First-principles data

* titanium-doped Hf₀.₅Zr₀.₅O₂, monoclinic P21/c polymorph, 37.5% cation-site doping, unstressed, disorder represented by a single Ti₁₂Hf₁₀Zr₁₀O₆₄ quasirandom cell: hybrid DFT (HSE06) (remark: not checked against measurements) orientationally averaged ε∞ 4.86
* tetragonal (P42/nmc) Hf0.5Zr0.5O2 with uncompensated vacancies on 1.56% of the O sites, stress-free, one quasi-random Hf16Zr16O63 cell: r2SCAN+rVV10 (remark: not checked against measurements) orientationally averaged ε∞ 5.12
* ZrO₂ in the tetragonal P42/nmc structure with Gd replacing 12.5% of the cations and F replacing 6.25% of the anions, unstressed, disorder represented by a single Zr₂₈Gd₄O₆₀F₄ quasirandom cell: DFT (r2SCAN) (remark: not checked against measurements; the tetragonal cell is distorted, and is tetragonal only on average) orientationally averaged ε∞ 4.82
* polar Pca2₁ ZrO₂ with cation-site Al and anion-site F fractions of 6.25% and 3.12% respectively, unstressed, disorder represented by a single Zr₃₀Al₂O₆₂F₂ quasirandom cell: hybrid DFT (HSE06) (remark: not checked against measurements) orientationally averaged ε∞ 4.53
* monoclinic (P21/c) ZrO2 with Gd on 12.5% of the cation sites, Ge on 6.25% of the cation sites and compensating vacancies on 3.12% of the O sites, stress-free, one quasi-random Zr26Gd4Ge2O62 cell: hybrid DFT (HSE06) (remark: not checked against measurements) orientationally averaged ε∞ 4.34
* tetragonal P42/nmc phase of ZrO₂ with La (6.25% of cation sites) and Ga (6.25% of cation sites), charge-balanced by vacancies on 3.12% of the O sublattice, unstressed, disorder represented by a single Zr₂₈La₂Ga₂O₆₂ quasirandom cell: DFT (LDA) (remark: not checked against measurements; the tetragonal cell is distorted, and is tetragonal only on average) orientationally averaged ε∞ 5.38
* polar orthorhombic (Pca2_1) ZrO₂, Al on 12.5% of cation sites, Si on 6.25% of cation sites, compensating O vacancies on 3.12% of O sites, unstressed, disorder represented by a single Zr₂₆Al₄Si₂O₆₂ quasirandom cell: DFT (r2SCAN) (remark: not checked against measurements; the polar phase is strongly distorted) orientationally averaged ε∞ 4.65
* tetragonal (P42/nmc) Hf0.5Zr0.5O2 with Ge on 6.25% of the cation sites, clamped to the polar phase's (001) plane at 0% biaxial strain, in its own lowest orientation, one quasi-random Hf15Zr15Ge2O64 cell: r2SCAN+rVV10 (remark: not checked against measurements; the tetragonal cell is distorted, and is tetragonal only on average) orientationally averaged ε∞ 4.81
* tetragonal (P42/nmc) HfO2 with Si on 6.25% of the cation sites, clamped to the polar phase's (001) plane at 0% biaxial strain, in its own lowest orientation, one quasi-random Hf30Si2O64 cell: DFT (r2SCAN) (remark: not checked against measurements; the tetragonal cell is distorted, and is tetragonal only on average) orientationally averaged ε∞ 4.58
* HfO₂ in the tetragonal P42/nmc structure with Sr replacing 9.38% of the cations, charge-balanced by vacancies on 4.69% of the O sites, unstressed, disorder represented by a single Hf₂₉Sr₃O₆₁ quasirandom cell: hybrid DFT (HSE06) (remark: not checked against measurements; the tetragonal cell is distorted, and is tetragonal only on average) orientationally averaged ε∞ 4.28
* HfO₂ in the tetragonal P42/nmc structure with Gd replacing 6.25% of the cations, charge-balanced by vacancies on 1.56% of the O sites, in-plane cell vectors of the polar phase's (111) plane scaled by 0% biaxial strain, own orientation of lowest energy, one special quasi-random Hf₃₀Gd₂O₆₃ cell: DFT (LDA) (remark: not checked against measurements; the tetragonal cell is distorted, and is tetragonal only on average) orientationally averaged ε∞ 5.14
* P21/c HfO₂ with 12.5% of the cations replaced by Y and 12.5% by Nb, unstressed, disorder represented by a single Hf₂₄Y₄Nb₄O₆₄ quasirandom cell: r2SCAN+rVV10 (remark: not checked against measurements) orientationally averaged ε∞ 4.75
* ZrO₂ in the tetragonal P42/nmc structure with Er replacing 6.25% of the cations, charge-balanced by vacancies on 1.56% of the O sites, unstressed, disorder represented by a single Zr₃₀Er₂O₆₃ quasirandom cell: hybrid DFT (HSE06) (remark: not checked against measurements) orientationally averaged ε∞ 4.68
* orthorhombic Pca21 HfO₂ in which La atoms clustered next to one another take 12.5% of the metal sites and 3.12% of the O atoms are removed to balance the charge, variable-cell relaxation to zero stress, Hf₂₈La₄O₆₂ supercell: DFT (LDA) (remark: not checked against measurements; the polar phase is strongly distorted) orientationally averaged ε∞ 5.07
* P42/nmc tetragonal Hf₀.₅Zr₀.₅O₂ containing 6.25% scandium and 6.25% tantalum on the metal sites, unstressed, disorder represented by a single Hf₁₄Zr₁₄Sc₂Ta₂O₆₄ quasirandom cell: DFT-PBEsol (remark: not checked against measurements) orientationally averaged ε∞ 5.41
* polar orthorhombic (Pca2_1) Hf₀.₅Zr₀.₅O₂, La on 3.12% of cation sites, Sc on 3.12% of cation sites, compensating O vacancies on 1.56% of O sites, unstressed, disorder represented by a single Hf₁₅Zr₁₅LaScO₆₃ quasirandom cell: r2SCAN+rVV10 (remark: not checked against measurements) orientationally averaged ε∞ 4.87
* tin-doped Hf₀.₅Zr₀.₅O₂, monoclinic P21/c polymorph, 18.8% cation-site doping, unstressed, disorder represented by a single Hf₁₃Zr₁₃Sn₆O₆₄ quasirandom cell: DFT-PBEsol (remark: not checked against measurements) orientationally averaged ε∞ 5.10
* polar orthorhombic (Pca21) HfO₂ with Pb on 9.38% of the cation sites and compensating vacancies on 4.69% of the O sites, unstressed, disorder represented by a single Hf₂₉Pb₃O₆₁ quasirandom cell: DFT (r2SCAN) (remark: not checked against measurements) orientationally averaged ε∞ 4.86
* polar Pca2₁ ZrO₂ with cation-site La and anion-site F fractions of 6.25% and 3.12% respectively, unstressed, disorder represented by a single Zr₃₀La₂O₆₂F₂ quasirandom cell: DFT-PBEsol (remark: not checked against measurements) orientationally averaged ε∞ 5.40
* ZrO₂ (T phase, P42/nmc symmetry), σij = 0 for all components: DFT (r2SCAN) (remark: not checked against measurements) orientationally averaged ε∞ 5.08
* HfO₂ in the tetragonal P42/nmc structure with Pr replacing 6.25% of the cations, charge-balanced by vacancies on 1.56% of the O sites, unstressed, disorder represented by a single Hf₃₀Pr₂O₆₃ quasirandom cell: r2SCAN+rVV10 (remark: not checked against measurements; the tetragonal cell is distorted, and is tetragonal only on average; the cell is held, and may deform if free) orientationally averaged ε∞ 4.70
* HfO₂ in the tetragonal P42/nmc structure with Nb replacing 3.12% of the cations and N replacing 1.56% of the anions, unstressed, disorder represented by a single Hf₃₁NbO₆₃N quasirandom cell: DFT-PBEsol (remark: not checked against measurements) orientationally averaged ε∞ 5.28
* ZrO₂ in the polar orthorhombic Pca2₁ phase with Sr on 6.25% of the cation sublattice, layered by filling adjacent cation planes ⊥ b in turn, and charge-compensating vacancies on 3.12% of O sites, variable-cell relaxation to zero stress, Zr₃₀Sr₂O₆₂ supercell: hybrid DFT (HSE06) (remark: not checked against measurements) orientationally averaged ε∞ 4.55
* monoclinic ZrO₂ of space group P21/c doped with Ga at a 6.25% cation-site fraction and F at a 3.12% anion-site fraction, unstressed, disorder represented by a single Zr₃₀Ga₂O₆₂F₂ quasirandom cell: hybrid DFT (HSE06) (remark: not checked against measurements) orientationally averaged ε∞ 4.42